DFT results

crystal  symmetry  theory  lowest Γ-point phonon frequency excluding acoustic modes (imaginary reported as negative) [cm⁻¹]
Al2Pt5U  I4/mmm, #139  MACE-MPA-0 (machine-learned potential)  55.47
Co2AlGe  Fm-3m  BEEF-vdW  198.2
In2Ag3  P-3m1, #164  MACE-MPA-0 (machine-learned potential)  46.12
CaGeCl4  C2/m  rev-vdW-DF2  -65.07